| Crystal | Symmetry | measured | Method | Conduction-band effective mass [m0] |
|---|---|---|---|---|
| NbS2I2 | P-1 | - | r2SCAN+rVV10 | 1.26 |
| Ca2Mn4As3P | P4mm | - | r2SCAN+rVV10 | 0.87 |
| NiAs-type BaO | - | BaO (phase not stated): electron mass 0.86 m_e (500 to 700 K, polaron, Hall mobility) | DFT (r2SCAN) | 0.54 |
| BiBr | C2/m | - | r2SCAN+rVV10 | 0.24 |
| CaLu2H4O2 | Imm2 | - | DFT (r2SCAN) | 1.48 |
| TlOCl | Pmmn | - | DFT (r2SCAN) | 0.28 |
| CsLuS2 | P63/mmc | - | DFT (r2SCAN) | 0.48 |
| Cu2HgZrSe4 | I-42m | - | DFT (r2SCAN) | 0.56 |
| GaGeP | P3m1 | - | DFT (r2SCAN) | 0.19 |
| kyawthuite (BiSbO4) | - | - | DFT (r2SCAN) | 0.76 |
| RhPoBr | C2/m | - | r2SCAN+rVV10 | 0.38 |
| ZnAl2Se4 | I-4 | - | DFT (r2SCAN) | 0.23 |
| Li5AgAs2 | R-3m | - | DFT (r2SCAN) | 0.38 |
| SbCl3 | P63/mmc | - | r2SCAN+D4 | 1.30 |
| KSi2N3 | Cc | - | DFT (r2SCAN) | 0.76 |
| tetragonal PbTiO3 | - | - | DFT (r2SCAN) | 1.12 |
| ThSeS | Pnma | - | DFT (r2SCAN) | 0.57 |
| BiScBr6 | R-3 | - | r2SCAN+rVV10 | 0.75 |
| SbSeI | Pnma | - | r2SCAN+rVV10 | 0.34 |
| InTe | Cmc21 | InTe (tetragonal, I4/mcm): electron mass 0.09 m_e | DFT (r2SCAN) | 0.31 |
| BiAlS3 | Ama2 | - | r2SCAN+rVV10 | 0.52 |
| chalcopyrite CuBS2 | - | - | r2SCAN+rVV10 | 0.45 |
| Ba2SrAsN | Ama2 | - | DFT (r2SCAN) | 0.49 |
| LaAsO4 | I41/a | - | DFT (r2SCAN) | 1.14 |